Simulation summary

Formula & Space group & measured & Method & Remark & Incompressibility [GPa] \\
\hline
Hg$_{5}$S$_{2}$Se$_{2}$Te & I-4m2 & - & GGA-PBEsol & - & 53 \\
Mg$_{3}$ZnAg$_{2}$F$_{10}$ & Cm & - & GGA-PBEsol & - & 73 \\
Hf$_{3}$Zr$_{3}$AuSb$_{2}$ & P-62m & - & GGA-PBEsol & - & 132 \\
SrMg$_{2}$O$_{3}$ & Immm & - & GGA-PBEsol & - & 120 \\
PdPt2Al & P4/mmm & - & EAM (force field) & - & 229 \\
IrNi$_{2}$AgO$_{6}$ & R3 & - & GGA-PBEsol & doubtful & 159 \\
Ca2Al3GaB4O14 & R3 & - & MACE-MPA-0 (machine-learned potential) & - & 100 \\
Cd$_{2}$Hg$_{2}$SeTe$_{3}$ & P-4m2 & - & GGA-PBEsol & - & 44 \\
half-Heusler TiNiGe & F-43m & - & r²SCAN & - & 160 \\
CsRb$_{3}$Au$_{4}$O$_{4}$ & Imm2 & - & MACE-MPA-0 (machine-learned potential) & - & 25 \\
HfTi3P2 & I4mm & - & GGA-PBEsol & - & 167 \\
FeNiCu2 & P4mm & - & PET-OMat-S (machine-learned potential) & - & 151 \\
MgCuAgI4 & I-4 & - & PBEsol+D3(BJ) & - & 27 \\
NiAl$_{2}$ & Fm-3m & - & r²SCAN & - & 122 \\
La$_{6}$SbBi$_{5}$ & C2/m & - & GGA-PBEsol & - & 53 \\
BiSbSe4 & P-1 & - & PET-MAD-S 1.6+D3(BJ) (machine-learned potential) & - & 24 \\
CaMgSn$_{2}$O$_{6}$ & R3 & - & SevenNet-0 (machine-learned potential) & - & 124 \\
ZrScCo$_{4}$Al$_{2}$ & P4/mmm & - & r²SCAN & - & 144 \\
InGaS2Se & Cmc21 & - & PET-OMAD-S+D3(BJ) (machine-learned potential) & - & 36 \\
La$_{3}$YZn$_{3}$Ga & R3m & - & r²SCAN & - & 52 \\
Co$_{3}$Pt$_{2}$Ni$_{4}$ & C2/m & - & GGA-PBEsol & - & 242 \\
tetragonal MgF$_{2}$ & - & bulk modulus 100.13 GPa (rutile, single crystal, 293 K, isothermal, Hill average from single-crystal constants, ultrasonic pulse) & GGA-PBEsol & - & 98 \\
BaSrMn$_{2}$F$_{12}$ & R-3m & - & SevenNet-l3i5 (machine-learned potential) & - & 52 \\
Ru$_{5}$PtAg$_{4}$Cu$_{4}$ & P-1 & - & SevenNet-l3i5 (machine-learned potential) & - & 149 \\